Computed values

formula & case & theory & remark & result \\
\hline
V_O near the a-SiO2/a-InGaZnO4 interface & 6.4 Å into the amorphous InGaZnO4 from interface 1, total charge 0, reaction: the O vacancy + H2 → 2 H on its cations & r2SCAN & one path at one site in one model; may include a change elsewhere in the stack; not checked against measurements & energy at the top of the minimum-energy path relative to the unreacted neutral site and isolated H2 1.43 eV; relative energy of the final state (zero: separated neutral site and H2 gas molecule) 0.17 eV \\
regular Si-O bond near the interface of monoclinic HfO2(001) on amorphous SiO2 & 0.6 Å into the amorphous SiO2 from interface 1, total charge 0, reaction: Si-O + H2 → Si-H + H-O & r2SCAN & one path at one site in one model; the bonds that change differ from those named; may include a change elsewhere in the stack; more than one step, with one saddle converged; not checked against measurements & energy at the top of the minimum-energy path relative to the unreacted neutral site and isolated H2 2.31 eV \\
O vacancy near the interface of SiO2 on a Si0.75Ge0.25(001) layer strained to the Si lattice & 2.0 Å into the amorphous SiO2 from interface 1, total charge 0, reaction: Si-Si + H2 → Si-H + H-Si & r²SCAN+rVV10 & one path at one site in one model; may include a change elsewhere in the stack; not checked against measurements & energy at the top of the minimum-energy path relative to the unreacted neutral site and isolated H2 1.92 eV; relative energy of the final state (zero: separated neutral site and H2 gas molecule) -0.40 eV \\
regular Al-O bond near the interface of Al2O3 on GaN(0001) & 1.6 Å into the amorphous Al2O3 from interface 1, the Ga face, (0001), of GaN against Al2O3, total charge 0, reaction: among the atoms of Al-O + H2, a step that breaks Ga-O, O-Al and H-H and forms Ga-H and O-H & r²SCAN+rVV10 & one path at one site in one model; a more direct path may be much lower; not checked against measurements & energy at the top of the minimum-energy path relative to the unreacted neutral site and isolated H2 1.63 eV \\
a regular Zn-O bond near the interface of amorphous HfO2 on amorphous InGaZn4O7 & 0.2 Å into the amorphous HfO2 from interface 1, total charge 0, reaction: Zn-O + H2 → Zn-H + H-O & r²SCAN+rVV10 & one path at one site in one model; an end point may not be fully relaxed; not checked against measurements & energy at the top of the minimum-energy path relative to the unreacted neutral site and isolated H2 2.02 eV; relative energy of the final state (zero: separated neutral site and H2 gas molecule) 1.03 eV \\
intact Ga–O bond near the amorphous HfO2/amorphous InGa3Zn2O8 interface & 1.6 Å into the amorphous InGa3Zn2O8 from interface 2, total charge 0, reaction: among the atoms of Ga-O + H2, a step that breaks Ga-O, In-O, In-O, Hf-O, Hf-H and H-H and forms In-H, O-Hf and O-H & r2SCAN & one path at one site in one model; a more direct path may be much lower; not checked against measurements & energy at the top of the minimum-energy path relative to the unreacted neutral site and isolated H2 2.03 eV \\